IrPdAl4 in C2/m, no. 12 by r²SCAN => EFG V_zz (Ir) -10.7 ×10²¹ V/m², asymmetry parameter of the electric field gradient at Ir 0.72, unsigned quadrupole coupling constant (QCC) of Ir 211 MHz, highest nuclear quadrupole resonance frequency of iridium 114 MHz, asymmetry parameter of the electric field gradient at Pd 0.36
KF5 in P-1, no. 2 by r²SCAN => conduction-band effective mass 3.90 m_0
CsCoUS3 in Cmcm, no. 63 by r2SCAN+rVV10 => DOS-weighted average of E − E_F over occupied U 5f states -1.02 eV, S 3p electron count per atom (filled states) 4.6, DOS-weighted average of E − E_F over occupied S 3p states -3.85 eV
Bi4GeSe7 in P-3m1, no. 164, conduction-band electrons by r2SCAN + spin-orbit coupling (remark: The undoped crystal's own electrons and holes change the coefficient by 10 μV/K or more up to 10¹⁸ per cm³ at 300 K, up to 10¹⁹ at 600 K and up to 10¹⁹ at 900 K, and the second set's often at heavier doping and lower temperature too. Those values hang on the gap, and on giving electrons and holes the same relaxation time. r2SCAN usually makes a gap too narrow. HSE06 gives these bands a gap of 0.23 eV) => maximum power factor divided by relaxation time at 900 K 13 ×10¹⁰ W/(m K² s)